| formula | system | theory | remark | Ea from the adsorbed state [eV] | transition-state energy relative to the separated reactants [eV] | reverse barrier from the adsorbed products [eV] |
|---|---|---|---|---|---|---|
| α-cristobalite SiO2(101) with 2.4 OSiMe3 and 2.4 OH per nm² | etch step (*O)Si(CH3)3 + HF(g) + H2O(g) → (*O)SiF(CH3)2 + CH4(g) + H2O(g) (HF replacing CH3, with H2O as the proton's relay), 1.63 nm² cell | HSE06-D3(BJ)//r2SCAN+rVV10 | r2SCAN+rVV10 missed its lab check on barriers; a higher saddle may lie on the way | 2.59 | 1.24 | 3.45 |